Calculated properties

Formula & System & Functional & Remark & Shortest H-Al distance (adsorbate H, surface Al) [Å] \\
\hline
atomic H adsorbed on Al-terminated θ-CuAl$_{2}$(001) precovered with 7.5 I per nm² & 1.46 nm² cell & rev-vdW-DF2 & the surface itself rearranges; may include a further rebuilding of the surface & 1.69 \\